DFT results

PET-MAD-S 1.6+D3(BJ) (machine-learned potential) run on ordered Zn0.5Cd0.5SnAs1.5Sb0.5 (P1) finished: energy of mixing from Cd2Sn2As3Sb and Zn2Sn2As3Sb in the C2 structure = 5.798 meV/atom